{"compound": "RbPCl6", "space_group": "C2/m, monoclinic", "method": "HSE12", "electron effective mass [m_e]": 0.94}
{"compound": "La2AlSbTe6", "space_group": "Cm", "method": "HSE06+D3(BJ)", "remark": "doubtful", "electron effective mass [m_e]": 0.40}